Simulation summary

We ran PBEsol on SrCaAgBi in F-43m and found that its E<sub>f</sub> is -0.62 eV per atom.
We ran PBEsol+D3(BJ) on monoclinic Au<sub>2</sub>K<sub>2</sub>RbCsP<sub>2</sub> in Pm and found that its E<sub>f</sub> is -0.50 eV per atom.